Compound, Symmetry, Functional, Result
GeSnC, Ima2, PBEsol, formation energy 0.59 eV per atom
Ru3Co2Al5, #10, LDA, density of states within about 0.2 eV of the Fermi energy 0.688 states/eV per atom